Calculated properties

compound & functional & remark & energy of formation of a W vacancy [eV] & formation energy of the W self-interstitial atom (SIA) [eV] \\
\hline
W self-diffusion in bulk bcc W & RPBE & the same calculation in r2SCAN missed its lab check & 3.18 & 10.24 \\